With r2SCAN on r2SCAN+rVV10 geometries, we obtain for a substrate-free HfO₂ film with a thickness of 6 cation layers, cut parallel to the (001) plane of the polar Pca21 crystal (polar axis ∥ c, per 1×2 cell of 52 Å²: 2 OH⁻ on the positive face, 2 H⁺ on the negative face, 2 Al-for-Hf substitutions, 1 O vacancy, with Al in the surface cation layer at the negative end of the polarization) (remark: not checked against measurements) an Al solution energy referenced to α-Al2O3 and m-HfO₂ of -0.024 eV per Al.

With PBEsol on r2SCAN+rVV10 geometries, we obtain for a free-standing (1̄11) slab of monoclinic (P21/c) ZrO₂ with 6 cation layers (bare, doped with 1 Al for Zr and 1 interstitial H per 44 Å² cell, dopants in the middle layers) (remark: not checked against measurements) a solution energy E_sol of Al from corundum and H₂O, with release of monoclinic ZrO₂ of 1.055 eV per Al and an absolute change on doping in the vacuum-level difference between the two faces of 0.20 eV.